With PET-OMat-S (machine-learned potential), we obtain for Ni substituting for Au in A15 Zr3Au (Pm-3n) (1 in 8) an energy of substitution of 1.17 eV.

With MACE-MPA-0 (machine-learned potential), we obtain for In substituting for Hf (site 2 of 2) in Hf3ZrO8 (Pmm2) (1 in 6) an energy of substitution of 7.62 eV.

With SevenNet-l3i5 (machine-learned potential), we obtain for Ga substituting for Zn in CaZn2Sb2 (P-3m1) (1 in 12) an energy of substitution of 0.14 eV.

With GGA-PBE, we obtain for a Ge_P center (next to 1 Si and 3 Zn) in ZnSiP2 (zinc silicon diphosphide) (R3m) (1 in 14) (remark: doubtful: it includes the strain energy of another functional's geometry) an energy of substitution of 1.87 eV.

With GGA-PBEsol, we obtain for an In_Ga center in CuAu-I AlAs2Ga (1 in 8) an energy of substitution of 0.30 eV.

Calculations on a Ta_Nb center in MoNbS4 (Pmma) (1 in 4) with PBE+D3(BJ) yield an energy of substitution of 0.00 eV.

Calculations on an Au_Ag center in AgAl3 (C2/m) (1 in 9) with PET-MAD-S 1.6 (machine-learned potential) yield an energy of substitution of -0.51 eV.

Calculations on an Ag_Re center in ReTa (Cmmm) (1 in 16) with GGA-PBE yield an energy of substitution of 1.82 eV.

With GGA-PBEsol, we obtain for a Cd_In center in Al2Ga3InN6 (P-4m2) (1 in 4) an energy of substitution of 1.89 eV.

Calculations on a Bi_Se center in CdI2-type platinum(IV) selenide (1 in 18) with PET-OMat-S (machine-learned potential) (remark: doubtful: it includes the strain energy of another functional's geometry) yield an energy of substitution of 0.15 eV.

With GGA-PBE, we obtain for a Hf_W center in alpha-tungsten silicide (1 in 9) an energy of substitution of 0.21 eV.

Calculations on a Co_Ni center in Al4NiRu3 (Im-3m) (1 in 4) with r²SCAN yield an energy of substitution of 0.61 eV.

With r²SCAN, we obtain for an Al_Ge center in Ge3N8Si3 (P31c) (1 in 6) an energy of substitution of -0.95 eV.

With GGA-PBEsol, we obtain for an In_Al center (next to 8 Al, 2 Ti and 2 W) in Al6TiW (C2/m) (1 in 18) an energy of substitution of 1.07 eV.

Calculations on a Ge_N center in Al3NO3 (R-3m) (1 in 4) with LDA (remark: doubtful: it includes the strain energy of another functional's geometry) yield an energy of substitution of 9.79 eV.

Calculations on Zr substituting for Nb (site 3 of 3) in TaNbCN (Pm) (1 in 6) with SevenNet-0 (machine-learned potential) yield an energy of substitution of -1.29 eV.

With vdW-DF-C09, we obtain for a Si_Ga center (site 4 of 4) in Ga4S2SeTe (P3m1) (1 in 16) (remark: doubtful: it includes the strain energy of another functional's geometry) an energy of substitution of 1.38 eV.

Calculations on a Ca_Tl center in S2ScTl (P63/mmc) (1 in 8) with PET-OMAD-S (machine-learned potential) yield an energy of substitution of -2.55 eV.

Calculations on Nb substituting for Mo in SnMoS4 (P-6m2) (1 in 4) with PET-OMAD-S+D3(BJ) (machine-learned potential) yield an energy of substitution of -1.12 eV.

Calculations on In substituting for Si (site 1 of 2) in TiNiSi2 (Pmm2) (1 in 16) with RPBE (remark: doubtful: it includes the strain energy of another functional's geometry) yield an energy of substitution of 1.10 eV.

Calculations on a P_C center (next to 3 Ti and 3 Zr) in C3Ti2Zr (P-3m1) (1 in 12) with optB88-vdW (remark: doubtful: it includes the strain energy of another functional's geometry) yield an energy of substitution of 0.75 eV.

With PET-MAD-S 1.6+D3(BJ) (machine-learned potential), we obtain for a Ge_Ga center (next to 2 As and 2 P) in AsGa4P3 (Amm2) (1 in 16) an energy of substitution of 0.96 eV.

Calculations on a Sn_In center in AsGaInSb (R3m) (1 in 7) with SCAN (remark: doubtful: it includes the strain energy of another functional's geometry) yield an energy of substitution of 0.64 eV.

With PBE+D3(BJ), we obtain for a Ge_Sb center (site 1 of 5) in Al3Ga2Sb5 (Cm) (1 in 15) (remark: doubtful: it includes the strain energy of another functional's geometry) an energy of substitution of 0.54 eV.